We ran rev-vdW-DF2 on LaTe₂S (Cmcm, no. 63) and found that its density ρ is 6.20 g/cm³, its energy relative to the most stable decomposition products is -10 meV atom⁻¹ and its DOS at the Fermi level is 0.18 per eV per atom. We ran PBEsol on CoCs₃S₃ (C2/m, no. 12) and found that its density ρ is 4.09 g/cm³ and its DOS at the Fermi level is 1.14 per eV per atom. We ran PBE on Rb2PdH4 (P42/mnm) and found that its density ρ is 3.05 g/cm³, its energy relative to the most stable decomposition products is -51 meV atom⁻¹ and its cohesive energy Ec is 2.33 eV per atom. We ran r2SCAN+rVV10 on caesium hexafluorohafnate (Cs₂HfF₆) (P3̄m1, no. 164) and found that its density ρ is 5.48 g/cm³, its energy relative to the most stable decomposition products is -40 meV atom⁻¹ and its cohesive energy Ec is 5.27 eV per atom. We ran r2SCAN on CoTiH₄ (Cmcm, no. 63) and found that its density ρ is 4.74 g/cm³, its energy relative to the most stable decomposition products is 124 meV atom⁻¹, its cohesive energy Ec is 3.27 eV per atom and its DOS at the Fermi level is 0.36 per eV per atom. We ran r2SCAN+rVV10 on ErKS₂ (R3̄m, no. 166) and found that its density ρ is 4.52 g/cm³ and its energy relative to the most stable decomposition products is -131 meV atom⁻¹. We ran PBE on HfSi₃C₄ (R3m, no. 160) and found that its density ρ is 5.71 g/cm³, its energy relative to the most stable decomposition products is 276 meV atom⁻¹ and its cohesive energy Ec is 6.55 eV per atom. Experiment gives Ni2O3 (phase not stated) a density of 4.84 g/cm³. When dinickel trioxide (Ni₂O₃) (R3̄c, no. 167) is calculated with PBE, the density ρ is 6.01 g/cm³, the energy relative to the most stable decomposition products is 1 meV atom⁻¹, the cohesive energy Ec is 4.55 eV per atom and the DOS at the Fermi level is 0.38 per eV per atom. We ran r2SCAN on Os₃W₂V₃ (Pmm2, no. 25) and found that its density ρ is 15.77 g/cm³, its cohesive energy Ec is 6.98 eV per atom and its DOS at the Fermi level is 0.78 per eV per atom. Experiment gives Mg3N2 (Ia-3) a density of 2.712 g/cm³ (298 K) and a cohesive energy of 439.58 kcal/mol (0 K). We ran r2SCAN on anti-La2O3-type trimagnesium dinitride and found that its density ρ is 2.93 g/cm³, its energy relative to the most stable decomposition products is 133 meV atom⁻¹ and its cohesive energy Ec is 3.73 eV per atom. When NpPd2Al3 (P6/mmm) is calculated with PBE, the density ρ is 8.23 g/cm³, the energy relative to the most stable decomposition products is 81 meV atom⁻¹, the cohesive energy Ec is 4.38 eV per atom and the DOS at the Fermi level is 0.96 per eV per atom. When ordered PtSb₁.₂₅As₀.₇₅ (R3, no. 146) is calculated with r2SCAN, the density ρ is 10.58 g/cm³, the energy relative to the most stable decomposition products is 32 meV atom⁻¹, the cohesive energy Ec is 4.19 eV per atom and the DOS at the Fermi level is 0.019 per eV per atom. When IrOsCo (Ama2, no. 40) is calculated with r2SCAN, the density ρ is 18.80 g/cm³, the energy relative to the most stable decomposition products is 80 meV atom⁻¹, the cohesive energy Ec is 6.58 eV per atom and the DOS at the Fermi level is 0.84 per eV per atom. We ran r2SCAN on Ga₂Ir₃Mn (P4/mmm, no. 123) and found that its density ρ is 15.33 g/cm³, its energy relative to the most stable decomposition products is 21 meV atom⁻¹, its cohesive energy Ec is 5.52 eV per atom and its DOS at the Fermi level is 0.21 per eV per atom. We ran r2SCAN+rVV10 on TlSe-type thallium indium sulfide and found that its density ρ is 6.29 g/cm³, its energy relative to the most stable decomposition products is 31 meV atom⁻¹ and its cohesive energy Ec is 3.47 eV per atom. We ran PBE on AlMn₂CuSe₄ (P4̄m2, no. 115) and found that its density ρ is 4.14 g/cm³, its energy relative to the most stable decomposition products is -5 meV atom⁻¹ and its cohesive energy Ec is 3.69 eV per atom.